First-principles data

compound & space group & theory & result \\
\hline
fluorite-type PtSn$_{2}$ & Fm$\bar{3}$m & PET-OMAD-S (machine-learned potential) & shear modulus (VRH average) 14.31 GPa; Hill Young's modulus E$_{H}$ 40.82 GPa; C$_{11}$ 122.8 GPa; C$_{12}$ 77.65 GPa; C$_{44}$ 10.46 GPa; VRH Poisson's ratio 0.427 \\
Co2WSi3 & P-4m2 & PET-OMat-S (machine-learned potential) & shear modulus (VRH average) 83.85 GPa; Hill Young's modulus E$_{H}$ 220.6 GPa; C$_{11}$ 318.4 GPa; C$_{12}$ 118.8 GPa; C$_{13}$ 151.0 GPa; C$_{33}$ 313.1 GPa \\
Ca2N2F & C2/c & PET-MAD-S 1.6 (machine-learned potential) & shear modulus (VRH average) 36.42 GPa; Hill Young's modulus E$_{H}$ 92.61 GPa; VRH Poisson's ratio 0.271; longitudinal wave velocity of the polycrystalline aggregate 6.365 km/s; polycrystalline shear wave velocity 3.566 km/s; elastic-constant Debye temperature T$_{D}$ 481.9 K \\
Cs$_{3}$Bi$_{3}$Se$_{5}$S & Cm & PET-OMAD-S (machine-learned potential) & shear modulus (VRH average) 17.27 GPa; Hill Young's modulus E$_{H}$ 44.04 GPa; maximum zone-centre vibrational frequency of the computational cell 197.2 cm^-1; excess enthalpy over a mechanical mixture of R3m CsBiSe$_{2}$ and R3m CsBiS$_{2}$ 1.151 meV/atom; VRH Poisson's ratio 0.275; longitudinal wave velocity of the polycrystalline aggregate 2.998 km/s \\
ordered LaSb$_{0.5}$As$_{0.5}$ & P4/mmm & PET-OMAD-S (machine-learned potential) & shear modulus (VRH average) 12.60 GPa; Hill Young's modulus E$_{H}$ 35.63 GPa; maximum zone-centre vibrational frequency of the computational cell 136.3 cm^-1; excess enthalpy over a mechanical mixture of Fm$\bar{3}$m LaSb and Fm$\bar{3}$m LaAs 43.96 meV/atom; VRH Poisson's ratio 0.414; longitudinal wave velocity of the polycrystalline aggregate 3.711 km/s \\
Pb$_{7}$CdTe$_{8}$ & Pmmm & PET-OMAD-S (machine-learned potential) & shear modulus (VRH average) 19.06 GPa; Hill Young's modulus E$_{H}$ 49.65 GPa; VRH Poisson's ratio 0.302; longitudinal wave velocity of the polycrystalline aggregate 2.861 km/s; polycrystalline shear wave velocity 1.523 km/s; elastic-constant Debye temperature T$_{D}$ 158.5 K \\
Cs$_{2}$MgI$_{4}$ & I4/mmm & PBEsol & shear modulus (VRH average) 5.30 GPa; Hill Young's modulus E$_{H}$ 14.04 GPa; C$_{11}$ 26.41 GPa; C$_{12}$ 5.53 GPa; C$_{13}$ 7.62 GPa; C$_{33}$ 25.97 GPa \\
LiZnSBr & P3m1 & PET-OMat-S (machine-learned potential) & shear modulus (VRH average) 17.12 GPa; Hill Young's modulus E$_{H}$ 44.92 GPa; C$_{11}$ 77.11 GPa; C$_{12}$ 33.96 GPa; C$_{13}$ 20.08 GPa; C$_{33}$ 61.65 GPa \\
Zn$_{2}$SbTe & P$\bar{6}$m2 & MACE-MPA-0 (machine-learned potential) & shear modulus (VRH average) 5.60 GPa; Hill Young's modulus E$_{H}$ 16.15 GPa; C$_{11}$ 49.99 GPa; C$_{12}$ 41.78 GPa; C$_{13}$ 41.84 GPa; C$_{33}$ 67.72 GPa \\
Li$_{3}$Cu & Fm$\bar{3}$m & MACE-MPA-0 (machine-learned potential) & shear modulus (VRH average) 6.44 GPa; Hill Young's modulus E$_{H}$ 17.64 GPa; C$_{11}$ 23.17 GPa; C$_{12}$ 22.38 GPa; C$_{44}$ 19.60 GPa; VRH Poisson's ratio 0.370 \\
In$_{2}$Ga$_{2}$PSbAs$_{2}$ & Pm & PET-OMat-S (machine-learned potential) & shear modulus (VRH average) 29.02 GPa; Hill Young's modulus E$_{H}$ 73.37 GPa; VRH Poisson's ratio 0.264; estimated Vickers hardness (empirical correlation) 4.382 GPa; longitudinal wave velocity of the polycrystalline aggregate 4.218 km/s; polycrystalline shear wave velocity 2.388 km/s \\
Ag$_{3}$VS$_{3}$Se & R3m & MACE-MPA-0 (machine-learned potential) & shear modulus (VRH average) 4.80 GPa; Hill Young's modulus E$_{H}$ 12.97 GPa; C$_{11}$ 29.24 GPa; C$_{12}$ 17.03 GPa; C$_{13}$ 13.45 GPa; C$_{33}$ 11.98 GPa \\